Simulation summary

When the gas-phase DI channel e⁻ + PO(OH) → 2e⁻ + P(OH)⁺ + O is calculated with CCSD(T)//ωB97X-D3(BJ) (remark: not checked against measurements), the thermodynamic energy threshold E_thr at 0 K is 15.52 eV.
When the dissociative (e,2e) reaction of gas-phase SnBr3 leading to neutral SnBr2 and the Br⁺ ion is calculated with r2SCAN-D4//ωB97X-D3(BJ) (remark: not checked against measurements), the thermodynamic energy threshold E_thr at 0 K is 13.45 eV.
When the dissociative attachment of a free electron to SiHFCl2 (gas phase, products SiHCl2⁻ and F) is calculated with CCSD(T)//ωB97X-D3(BJ) (remark: not checked against measurements), the thermodynamic energy threshold E_thr at 0 K is 4.35 eV.
We ran PBE0-D3(BJ)//ωB97X-D3(BJ) on the formation of the ZrO⁺/OH⁻ ion pair in electron collisions with free ZrO(OH) molecules (remark: not checked against measurements) and found that its thermodynamic energy threshold E_thr at 0 K is 10.25 eV.
When ion-pair production in the gas phase (e + MoCl2(NH2) → MoCl(NH2)⁺ + Cl⁻ + e) is calculated with B2GP-PLYP-D3(BJ)//ωB97X-D3(BJ) (remark: not checked against measurements), the thermodynamic energy threshold E_thr at 0 K is 8.36 eV.
When the EI fragmentation V(SH)4 + e⁻ → [SH]⁺ + V(SH)3 + 2e⁻ (gas phase) is calculated with PBE0-D3(BJ)//ωB97X-D3(BJ) (remark: not checked against measurements), the thermodynamic energy threshold E_thr at 0 K is 12.92 eV.
When the gas-phase dissociative electron attachment e⁻ + pyrimidine → C4H3N2⁻ (SMILES [c]1cncnc1) + H is calculated with PBE0-D3(BJ)//ωB97X-D3(BJ) (remark: not checked against measurements), the thermodynamic energy threshold E_thr at 0 K is 3.08 eV.
When the gas-phase dissociative ionization e⁻ + InCl(OEt) → InCl + OEt⁺ (rearranged) + 2 e⁻ is calculated with r2SCAN-D4//ωB97X-D3(BJ) (remark: not checked against measurements), the thermodynamic energy threshold E_thr at 0 K is 7.53 eV.
We ran PBE0-D3(BJ)//ωB97X-D3(BJ) on the gas-phase dissociative electron attachment e⁻ + HfCl(OMe) → Hf(OMe) + Cl⁻ (remark: not checked against measurements; the spin-orbit correction may lower a closed shell slightly too much) and found that its thermodynamic energy threshold E_thr at 0 K is 1.60 eV.
We ran r2SCAN-D4//ωB97X-D3(BJ) on the gas-phase dissociative ionization e⁻ + Si2H5(NiPr2) → SiH3SiH2N(CH(CH3)2)CHCH3 + CH3⁺ + 2 e⁻ (parent molecule: (diisopropylamino)disilane) (remark: not checked against measurements) and found that its thermodynamic energy threshold E_thr at 0 K is 13.16 eV.
When the gas-phase dissociative ionization e⁻ + SiH2(SMe) → SiH(SMe)⁺ + H + 2 e⁻ is calculated with PBE0-D3(BJ)//ωB97X-D3(BJ) (remark: not checked against measurements), the thermodynamic energy threshold E_thr at 0 K is 10.65 eV.
When the gas-phase reaction of a free electron with (CF3)2C=CH2 to produce the negative ion (CF3)2CCH⁻ and one H atom (parent molecule: hexafluoroisobutene) is calculated with ωB97M-V//ωB97X-D3(BJ) (remark: not checked against measurements), the thermodynamic energy threshold E_thr at 0 K is 2.44 eV.